Computed values

- gaseous PMe2(OiPr)⁺, doublet, cation of: isopropoxydimethylphosphine: ωB97X-D3(BJ) net Hirshfeld charge on the P atom 0.49 e, sum of Hirshfeld atomic charges within each CH3 ligand 0.17 e, Hirshfeld charge on the isopropoxide ligand 0.17 e, integrated spin density on the P atom (Hirshfeld partitioning) 0.63, Hirshfeld N_α − N_β for each methyl ligand 0.09, Hirshfeld ρ_spin(OiPr) 0.18